| Crystal | Symmetry | System | Functional | Remark | Result |
|---|---|---|---|---|---|
| NbMoSe2Te2 | P-6m2 | Sb(Nb) center, 1-in-4 replacement | r2SCAN+rVV10 | - | average DOS within approximately ±0.4 eV of the Fermi level 0.423 states/eV per atom |
| LaAl2Si2 | I4/mmm | neutral v(La) center, 45-atom supercell | LDA | - | average DOS within approximately ±0.4 eV of the Fermi level 0.451 states/eV per atom |
| ScNbP | Pnma | - | optPBE-vdW | doubtful: it includes the strain energy of another functional's geometry | ΔH_f -1.0 eV atom⁻¹ |
| CdZn2SSe2 (100) | I-4m2 | 8.0 Å thin film | LDA | doubtful: it includes the strain energy of another functional's geometry | E_surf 0.6 J m⁻² |